{"compound": "the reaction CCHCHCHCC* → CCHCHCHC* + C* on Ir(111)", "method": "rev-vdW-DF2", "C···C distance in the TS, breaking bond [Å]": 1.92, "imaginary frequency of the transition state (magnitude, rigid slab) [cm⁻¹]": 380, "net Bader charge of the adsorbate at the transition state [e]": -0.84, "zero-point energy correction to the forward activation energy [eV]": -0.08}